First-principles data

We ran HSE06 ΔSCF on r2SCAN+rVV10 geometries on an O atom (in C2H6AlO; bonded to H and Al; accepting an H bond from O) of the adsorbed product of the step O-AlEt2* + H2O → O-AlEt(OH)* + C2H6 (earlier: AlEt3 monomer binds at O-H and loses Et as C2H6) on α-cristobalite SiO2(101) slab with single (Q3) silanols at a coverage of 4.9 nm⁻² (coverage 0.61 per nm²) (remark: its lab check passed, but had no case like this; the product may have lower forms) and found that its oxygen 1s ionisation energy referred to the adsorbate-free surface's vacuum level after calibration against a single measured line is 537.63 eV and its O 1s binding energy shift relative to the substrate peak is -0.33 eV.